Computed values

RuCo2IrRh2Al6 (Fmm2) by HSE06 (remark: doubtful: it includes the strain energy of another functional's geometry) -> E_f -0.98 eV per atom